We ran r2SCAN on RbVOBrCl3 (space group No. 1) (remark: doubtful) and found that its average ε∞ is 3.434 and its polarization-averaged long-wavelength refractive index is 1.853.
We ran PBEsol on CaHOAt (space group C2/m) and found that its average ε∞ is 4.196 and its polarization-averaged long-wavelength refractive index is 2.048.
We ran EV93 on Ga2TaAsO8 (space group No. 65) (biaxial ε∥ = -2.4%, (010) plane) and found that its average ε∞ is 4.459 and its polarization-averaged long-wavelength refractive index is 2.112.
When Al2Te3 (aluminum telluride) (space group No. 9) is calculated with r²SCAN+D3(BJ), the average ε∞ is 7.094 and the polarization-averaged long-wavelength refractive index is 2.663.
We ran LDA on Tl2HSBr (space group No. 99) (remark: doubtful: differences from other cells or methods may come from unequal k-meshes, smearings or other settings) and found that its average ε∞ is 7.476.
We ran PBEsol on Sr2La2Ag2SeS5 (space group No. 8) (remark: doubtful) and found that its average ε∞ is 7.181 and its polarization-averaged long-wavelength refractive index is 2.680.
We ran r²SCAN+D3(BJ)-ATM on MgZnSSe (space group Cc) and found that its average ε∞ is 4.854 and its polarization-averaged long-wavelength refractive index is 2.203.
When Mg2SiS4 (space group No. 227) is calculated with LDA (remark: doubtful), the average ε∞ is 6.146 and the polarization-averaged long-wavelength refractive index is 2.479.
We ran LDA on CdHfF6 (cadmium hafnium fluoride) (space group No. 225) (pressurized to 16 GPa) and found that its average ε∞ is 2.165, its polarization-averaged long-wavelength refractive index is 1.471 and its birefringence (ne − no) is 0.000.
When HfZr2S6 (space group C2/m) is calculated with r2SCAN, the average ε∞ is 8.897 and the polarization-averaged long-wavelength refractive index is 2.983.
We ran r²SCAN+D3(BJ)-ATM on Ga3ScO6 (gallium scandium oxide) (space group No. 148) and found that its average ε∞ is 4.202, its polarization-averaged long-wavelength refractive index is 2.050 and its birefringence (ne − no) is -0.030.
We ran r²SCAN+D4 on Ga4AlP5 (gallium aluminum phosphide) (space group No. 44) and found that its average ε∞ is 8.921 and its polarization-averaged long-wavelength refractive index is 2.987.
We ran r²SCAN+D4 on Zn3Al2Se6 (zinc aluminum selenide) (space group No. 146) and found that its average ε∞ is 5.790, its polarization-averaged long-wavelength refractive index is 2.406 and its birefringence (ne − no) is 0.029.
When Li2MgGeS4 (space group No. 82) is calculated with r2SCAN, the average ε∞ is 4.110, the polarization-averaged long-wavelength refractive index is 2.027 and the birefringence (ne − no) is 0.047.
We ran r²SCAN+D3(BJ) on YBO2Se (space group No. 36) and found that its average ε∞ is 3.956 and its polarization-averaged long-wavelength refractive index is 1.989.
We ran r2SCAN on MgZrF6 (magnesium zirconium fluoride) (space group No. 225) and found that its average ε∞ is 1.956, its polarization-averaged long-wavelength refractive index is 1.399 and its birefringence (ne − no) is 0.000.